First-principles data

| formula | case | theory | remark | shortest bond length between an C atom of the adsorbate and an Ni atom of the surface [Å] |
|---|---|---|---|---|
| AlMe3 adsorbed on bare Ni(111) | coverage 1.20 per nm², intact | vdW-DF2 | at best metastable, as a reacted form is lower in r2SCAN+rVV10 | 2.10 |